Simulation summary

Task: estimate the DFT (PBEsol) result for BaCaMg₂Bi₄ in Imma.
Answer: ΔE_mix vs. P4/nmm BaMgBi₂ and P4/nmm CaMgBi₂ 16.28 meV/atom